Simulation summary

| Compound | Space group | Method | Result |
|---|---|---|---|
| YbBiCl6 | C2, No. 5 | r2SCAN+rVV10 | E_exf 9.9 meV Å⁻²; energy of exfoliation 50 meV per atom; depth of the monolayer valence band maximum below the vacuum level 7.99 eV |
| Li2SeBr6 | P-31m, No. 162 | r2SCAN+rVV10 | E_exf 11.7 meV Å⁻²; energy of exfoliation 49 meV per atom; exfoliation energy E_exf referenced to a more stable stacking sequence 12.8 meV Å⁻²; depth of the monolayer valence band maximum below the vacuum level 7.54 eV |
| Bi2Te3 | R3m | r2SCAN+rVV10 | E_exf 18.6 meV Å⁻²; energy of exfoliation 61 meV per atom; depth of the monolayer valence band maximum below the vacuum level 5.56 eV |
| TaNbCTe2 | P3m1 | r2SCAN+rVV10 | E_exf 26.4 meV Å⁻²; energy of exfoliation 53 meV per atom; monolayer DOS at EF 0.21 per eV per atom; valence–conduction band overlap in the monolayer 0.29 eV; work function difference ΔΦ between the two faces of the monolayer 0.11 eV |
| CrPaTe4 | C2/m, No. 12 | r2SCAN+rVV10 | E_exf 18.4 meV Å⁻²; energy of exfoliation 87 meV per atom; exfoliation energy E_exf referenced to a more stable stacking sequence 19.0 meV Å⁻² |
| Sc3Se4 | R-3m, No. 166 | r2SCAN+rVV10 | E_exf 17.3 meV Å⁻²; energy of exfoliation 32 meV per atom; exfoliation energy E_exf referenced to a more stable stacking sequence 18.7 meV Å⁻²; monolayer DOS at EF 0.30 per eV per atom; work function of the layer 5.21 eV |
| SnO | P4/nmm | r2SCAN+rVV10 | E_exf 30.5 meV Å⁻²; energy of exfoliation 110 meV per atom; depth of the monolayer valence band maximum below the vacuum level 5.85 eV |
| C11H10Cu2I2N2S | P-1, No. 2 | r2SCAN+rVV10 | E_exf 17.6 meV Å⁻²; energy of exfoliation 28 meV per atom; depth of the monolayer valence band maximum below the vacuum level 3.98 eV |
| Pt2IrTe6 | C2/m, No. 12 | r2SCAN+rVV10 | E_exf 28.8 meV Å⁻²; energy of exfoliation 131 meV per atom; exfoliation energy E_exf referenced to a more stable stacking sequence 38.8 meV Å⁻²; monolayer DOS at EF 0.40 per eV per atom; work function of the layer 5.06 eV |
| Y(SH)2I | P21/m, No. 11 | r2SCAN+rVV10 | E_exf 22.2 meV Å⁻²; energy of exfoliation 59 meV per atom; depth of the monolayer valence band maximum below the vacuum level 6.24 eV; χ (monolayer) 3.54 eV |
| BiInSn2S5 | Cmc21 | r2SCAN+rVV10 | E_exf 47.5 meV Å⁻²; energy of exfoliation 134 meV per atom; exfoliation energy E_exf with the layer frozen at its bulk geometry 60.6 meV Å⁻² |
| MnTi2Te6 | C2/m | r2SCAN+rVV10 | E_exf 21.6 meV Å⁻²; energy of exfoliation 91 meV per atom; monolayer DOS at EF 0.35 per eV per atom; work function of the layer 4.95 eV; net moment μ_net of the free-standing layer 3.32 μB per formula unit |